Calculations on tetragonal ordered Mg$_{0.2}$Zn$_{0.8}$S (I$\bar{4}$m2) with PBE yield a cell volume per atom of 20.7 Å3/atom.
With PBE, we obtain for rhombohedral Sm$_2$YCdZn$_4$ intermetallic (R$\bar{3}$m) (-1% strain applied along the [0001] axis) a D(E) averaged from about 0.2 eV below to about 0.2 eV above E$_F$ of 1.839 states/eV per atom, a degree of spin polarisation around E$_F$ of 69.71 % and a max. atomic spin moment m$_s$ of 5.576 Bohr magnetons.
Calculations on CdZn3O4 (Cm) with PBE yield a cell volume per atom of 13.5 Å3/atom.
Calculations on TiO$_2$(B) (C2/m) (-1% strain applied along the [010] axis) with r²SCAN yield a maximum distance from Ti to its first-shell neighbors of 2.147 Å and a mean ε$_{trans}$ of 0.310 %.
Calculations on tetragonal Fe$_3$Co$_2$Ni$_7$ intermetallic (P$\bar{4}$m2) with PBE yield a total magnetic moment per atom of 1.32 μB/atom.
With PBEsol, we obtain for rhombohedral Mn$_2$Co$_4$GaSi (manganese cobalt gallium silicide) (R$\bar{3}$m) a D(E) averaged from about 0.2 eV below to about 0.2 eV above E$_F$ of 0.379 states/eV per atom, a degree of spin polarisation around E$_F$ of 94.99 % and a max. atomic spin moment m$_s$ of 2.672 Bohr magnetons.
With r²SCAN, we obtain for ZrWSiN (R3m) a D(E) averaged from about 0.2 eV below to about 0.2 eV above E$_F$ of 0.599 states/eV per atom and an average Fermi velocity of 3.481 10⁵ m/s.
Calculations on cubic TiS$_2$ (titanium sulfide) (Fd$\bar{3}$m) (fixed SnS$_2$ cell) with PBEsol yield a mean nearest-neighbour distance of 2.476 Å and a ⟨d$_{NN}$⟩ (Ti site, 6-fold coordination) of 2.476 Å.